Calculated properties

interstitial H in amorphous In-Ga-Zn oxide (In:Ga:Zn = 10:1:1), 177-atom sample no. 7 by r²SCAN + transition-state theory (remark: a learned potential made the glass; the activation energy is too high, to judge by measurements) => lg(D / cm² s⁻¹) at 100 °C for q = +1 -16.7, lg(D / cm² s⁻¹) at 200 °C for q = +1 -13.5
interstitial hydrogen in amorphous indium titanium oxide (In:Ti = 5:1), 155-atom cell, configuration 5 by HSE06 (relaxed in HSE06) + transition-state theory with r²SCAN prefactors (remark: a learned potential made the glass; the activation energy is too high, to judge by measurements on In-Ga-Zn oxides) => lg(D / cm² s⁻¹) at 100 °C for q = +1 -18.1, lg(D / cm² s⁻¹) at 200 °C for q = +1 -14.5, lg(D / cm² s⁻¹) at 300 °C for q = +1 -12.1, lg(D / cm² s⁻¹) at 400 °C for q = +1 -10.4
interstitial H in amorphous In-Sn-Zn-O with an In:Sn:Zn atomic ratio of 1:1:1, 150-atom cell, configuration 6 by DD-PBE0 + transition-state theory with r²SCAN prefactors (remark: a learned potential made the glass; the activation energy is too high, to judge by measurements on In-Ga-Zn oxides) => lg(D / cm² s⁻¹) at 100 °C for q = +1 -20.0, lg(D / cm² s⁻¹) at 200 °C for q = +1 -16.0, lg(D / cm² s⁻¹) at 300 °C for q = +1 -13.4, lg(D / cm² s⁻¹) at 400 °C for q = +1 -11.6
interstitial H in amorphous In-Al-Zn-O with an In:Al:Zn atomic ratio of 3:1:2, 154-atom cell, configuration 4 by HISS + transition-state theory with r²SCAN prefactors (remark: a learned potential made the glass; the activation energy is too high, to judge by measurements on In-Ga-Zn oxides) => lg(D / cm² s⁻¹) at 100 °C for q = +1 -19.8, lg(D / cm² s⁻¹) at 200 °C for q = +1 -16.0, lg(D / cm² s⁻¹) at 300 °C for q = +1 -13.6, lg(D / cm² s⁻¹) at 400 °C for q = +1 -11.9
interstitial H in amorphous In-Ga-Zn-O with an In:Ga:Zn atomic ratio of 3:1:1, 168-atom cell, configuration 8 by HSE06 (relaxed in HSE06) + transition-state theory with r²SCAN prefactors (remark: a learned potential made the glass; the activation energy is too high, to judge by measurements) => lg(D / cm² s⁻¹) at 100 °C for q = +1 -19.7, lg(D / cm² s⁻¹) at 200 °C for q = +1 -15.6
interstitial hydrogen in amorphous gallium zinc oxide (Ga:Zn = 5:1), 174-atom cell, configuration 2 by r²SCAN + transition-state theory (remark: a learned potential made the glass; the activation energy is too high, to judge by measurements) => lg(D / cm² s⁻¹) at 100 °C for q = +1 -12.2, lg(D / cm² s⁻¹) at 200 °C for q = +1 -10.2, lg(D / cm² s⁻¹) at 300 °C for q = +1 -9.0, lg(D / cm² s⁻¹) at 400 °C for q = +1 -8.2
interstitial H in amorphous InGaZnO4 of low density (5.53 g/cm³), 168-atom sample no. 4 by HSE06 + transition-state theory with r²SCAN prefactors (remark: a learned potential made the glass; the activation energy is too high, to judge by measurements; corrected for the glass's own relaxation) => log10 D (cm²/s) at 100 °C, E_F at the CBM, with trapping in charge state -1 -19.3
interstitial H in amorphous In-Ga-Zn-O with an In:Ga:Zn atomic ratio of 2:1:3, 162-atom cell, configuration 7 by HSE06 (relaxed in HSE06) + transition-state theory with r²SCAN prefactors (remark: a learned potential made the glass; the activation energy is too high, to judge by measurements) => lg(D / cm² s⁻¹) at 100 °C for q = +1 -17.1, lg(D / cm² s⁻¹) at 200 °C for q = +1 -13.9, lg(D / cm² s⁻¹) at 300 °C for q = +1 -11.8, lg(D / cm² s⁻¹) at 400 °C for q = +1 -10.3
interstitial H in amorphous Ga2O3, 180-atom sample no. 6 by HSE06 + transition-state theory with r²SCAN prefactors (remark: a learned potential made the glass; the activation energy is too high, to judge by measurements) => lg(D / cm² s⁻¹) at 300 °C for q = +1 -15.4